First-principles data

- monoclinic HfO2 (P21/c), Rh on Hf's site, net spin 0 μB at charge -1 and 1 μB at charge -2: HISS (remark: such values missed their lab check) Franck–Condon relaxation energy in charge state -1 after a vertical transition from charge state -2 1.55 eV, Huang–Rhys S of the final charge state -1 after a vertical transition at the geometry of charge state -2 32, effective harmonic phonon energy of the q = -1 potential energy curve in the -1/-2 configuration coordinate diagram 44 meV, Franck–Condon relaxation energy in charge state -2 after a vertical transition from charge state -1 1.45 eV, Huang–Rhys S of the final charge state -2 after a vertical transition at the geometry of charge state -1 35, effective harmonic phonon energy of the q = -2 potential energy curve in the -1/-2 configuration coordinate diagram 37 meV